Computed values

Task: estimate the MS0 result for the (101) surface of Sr2Sb2Te (space group I4/mmm) (16.6 Å film) (remark: doubtful: it includes the strain energy of another functional's geometry).
Answer: surface energy σ 0.43 J/m2